Q: What does PBEsol ΔSCF on r²SCAN+rVV10 geometries give for a surface O atom (bonded to Si, and to Al of the adsorbate; 0.4 Å below the adsorbate-free surface's top heavy atom) beside the adsorbed product of the step Al-O-H* + HfCl4 → Al-O-HfCl3* + HCl (earlier: AlMe3 monomer binds at O-H and loses Me as CH4, then H2O replaces the grafted group's Me with OH, releasing CH4 (twice)) on (101) surface of α-cristobalite SiO2 with a single-silanol density of 4.9 nm⁻² (0.61 nm⁻² coverage) (remark: its lab check passed, but had no case like this; the product may have lower forms)?
A: The O 1s binding energy (referenced to the vacuum level of the adsorbate-free surface, calibrated to one measured line) is 536.96 eV and the O 1s binding energy shift relative to the substrate peak is -0.98 eV.